{"formula": "trigonal VTaBa3O8", "sg": "P-3", "xc": "DFT-r2SCAN", "atomic volume [Å^3/atom]": 15.6}
{"formula": "monoclinic Nb4Li3O8", "sg": "P2/m", "case": "spin polarization neglected", "xc": "DFT-PBE", "heat of formation [eV per atom]": -2.39}
{"formula": "monoclinic NaKSi8", "sg": "P2/m", "xc": "r²SCAN+rVV10", "K0 [GPa]": 33}
{"formula": "tetragonal IrRhMn2", "sg": "I4/mmm", "xc": "DFT-r2SCAN", "density [g cm⁻³]": 12.40, "decomposition energy (negative if stable) [meV atom⁻¹]": 4, "E_coh per atom [eV per atom]": 5.20, "density of states at the Fermi level [per eV per atom]": 0.64}
{"formula": "FeAu(CN)3", "sg": "Cm", "xc": "DFT-r2SCAN", "atomic volume [Å^3/atom]": 19.7}
{"formula": "hexagonal AgCaP", "sg": "P-62m", "xc": "DFT-PBE", "calculated electronic band gap [eV]": 0.00}
{"formula": "orthorhombic WVO5Cl", "sg": "Pmc21", "xc": "a learned potential, on a structure that the potential relaxed and DFT didn't", "MLIP-relaxed volume (no DFT relaxation) [Å^3/atom]": 14.82, "formation energy from a machine-learning potential on its own relaxed structure without DFT relaxation [eV per atom]": -2.000, "energy relative to competing phases from a machine-learning potential, on a geometry optimized with the potential but not with DFT [meV atom⁻¹]": 100}
{"formula": "monoclinic CdBaLi2As2", "sg": "P2/m", "xc": "DFT-r2SCAN", "atomic volume [Å^3/atom]": 22.9}
{"formula": "rhombohedral Tm2SiI2", "sg": "R-3m", "xc": "optB86b-vdW", "remark": "4f moments left out", "magnetization M [Bohr magnetons per atom]": 0.00}
{"formula": "SrCu2S2", "sg": "P-3m1", "xc": "DFT-HSE06", "calculated electronic band gap [eV]": 2.21}
{"formula": "B2 TlY", "xc": "r²SCAN, harmonic", "r2SCAN-calculated lowest optical vibrational frequency at Γ (minus sign for imaginary modes) [cm⁻¹]": 98, "highest Γ-point phonon frequency without LO-TO splitting (r2SCAN) [cm⁻¹]": 98, "lowest r2SCAN phonon frequency at zone-boundary points q = G/2 (negative if imaginary) [cm⁻¹]": 46, "r2SCAN most negative phonon frequency (0 if no imaginary modes) [cm⁻¹]": 0, "maximum phonon frequency (r2SCAN) [cm⁻¹]": 162, "⟨ωph⟩ (r2SCAN) [cm⁻¹]": 87}
{"formula": "TlBiHf2O6", "sg": "R3", "xc": "DFT-HSE06", "calculated direct band gap [eV]": 3.26}
{"formula": "orthorhombic ReYbB4", "sg": "Cmmm", "xc": "DFT-r2SCAN", "shear modulus [GPa]": 198, "elastic modulus (E) [GPa]": 460}
{"formula": "trigonal Mg2Li5B3N6", "sg": "P3m1", "xc": "DFT-r2SCAN", "atomic volume [Å^3/atom]": 10.5}
{"formula": "monoclinic copper manganite", "sg": "P2/m", "xc": "r²SCAN+rVV10", "remark": "the magnetic order is undecided", "largest atomic magnetic moment [Bohr magnetons]": 3.28, "magnetic polarization J [T]": 0.95, "E(lowest non-FM order) − E(FM) [meV per magnetic atom]": 1}
{"formula": "orthorhombic MoCrO4", "sg": "Cmmm", "case": "element: Mo", "xc": "PBEsol+U+V (U and V by linear response)", "largest magnetic moment on any atom calculated with PBEsol+U+V [Bohr magnetons]": 2.51}